Computed values

According to DD-PBE0 on HSE06 geometries, Ni substituting for Ga (Ni_Ga) in α-GaN (charge -1, spin 1, about C1 symmetry, nucleus: Ga with 4 N at 1.91 to 1.96 Å, 3.13 Å from the atom with the most spin) (remark: the isotropic part lacks core polarization) has an isotropic hf interaction constant a of ⁶⁹Ga of 10.5 MHz and a ⁶⁹Ga anisotropic hyperfine parameter b (A∥ = a + 2b) of 0.97 MHz.